Computed values

formula; space group; case; method; result; experiment
YIrWO₆; Pna2₁, No. 33; -; DFT (r2SCAN); computed energy band gap 1.2 eV; -
Na₃VSe₄; Pna2₁, No. 33; -; hybrid DFT (HSE06); computed energy band gap 1.8 eV; -
(101) Ni₃Ga₂GeSi₃ surface; Pmmn, No. 59; spin polarisation off; DFT (r2SCAN); E_vac − EF 4.8 eV; -
La3CTe; Pm-3m; -; r2SCAN+rVV10; "crystal density 6.77 g/cm^3; energy above the lowest-energy combination of other phases 162 meV per atom; cohesive energy per atom 5.29 eV per atom; N(EF) 0.75 per eV per atom"; -
Mg₅TeSe₄; R3̄m, No. 166; -; DFT (r2SCAN); average volume per atom 22 Å3/atom; -
CaNi₂O₂; P3̄m1, No. 164; -; DFT (r2SCAN); average volume per atom 12 Å3/atom; -
MgO; Fm-3m; -; r2SCAN+U; magnetization M 0.0 μ_B/atom; -
eta-AlF₃; -; -; DFT (r2SCAN); ΔEf -3.9 eV per atom; AlF3 (hexagonal, R-3c): formation enthalpy = -1504.1 kJ/mol (298 K)